Calculated properties

Compound, Symmetry, System, Functional, Remark, Result
tetragonal Tl₂CdGeS₄, I4̄2m, "(100) surface, 7.7 Å film", DFT-HSE06, -, mean nearest-neighbour distance 2.490 Å; film thickness t from the outermost nuclear positions 6.475 Å; min. internuclear distance 2.202 Å
tetragonal La₂PdZnAs₂O₂, P4̄m2, "S-on-As substitution, 1 in 8", vdW-DF3-opt2, -, density of states within about 0.4 eV of the Fermi energy 0.318 states/eV per atom
tetragonal BaAg₂GaGe, P4/nmm, -, DFT-PBEsol, without LO-TO splitting, highest optical phonon frequency at Γ 168 1/cm
hexagonal Ti₂PtCuAl₂, P6̄m2, -, DFT-PBEsol, -, mean atomic volume 15 Å^3/atom
Sn2Te2Se, -, "Br substituting for Se in a sheet, 1 in 7", DFT-PBEsol, -, work function φ 4.8 eV
hexagonal Mg₃Y₃IrZn₂, P6̄2m, "(101̄0) surface, 6.2 Å film", r2SCAN+SOC, doubtful: it includes the strain energy of another functional's geometry, specific surface energy 1.1 J m⁻²
Li2NiO3, C2/m, "(010) surface, 8.4 Å film", EV93, "doubtful: the run may have ended in a false, metastable or unconverged electronic or spin state", work function φ 4.9 eV
ScTeI, Pmmn, "sheet, 2 layers", DFT (LDA), -, electron affinity (EA) 4.7 eV